1. Si dangling bond (backed by three O) with added H near the interface of nitrided SiO2 on Si(110), distance from interface 1 into the amorphous SiO2: 6.1 Å: r²SCAN (remark: one site in one model; shallow levels aren't counted; a lower structure may be missing) stable charge state throughout the Si band gap 0.00 e